Simulation summary

* amorphous 78.8SiO2-13.3Y2O3-7.9La2O3 (mol%): a learned potential ρ 3.461 g cm⁻³, atomic density 69.213 atoms/nm³, coordination number averaged over all cations 4.925